formula & case & functional & mean length of the stretching bonds [Å] \\
\hline
α-cristobalite SiO₂(101) with a single-silanol density of 4.9 nm⁻² & band of the Si-O stretch of OH bonded to In and Si (mixed with the motion of the slab's own bonds; one mode per cell) at the reacting site before the step In-O-H* + HfCl4 → In-O-HfCl3* + HCl (earlier: InMe3 binds at O-H and loses Me as CH4, then H2O replaces the grafted group's Me with OH, releasing CH4 (twice)), in-plane cell area of 1.6 nm² & rev-vdW-DF2 & 1.694 \\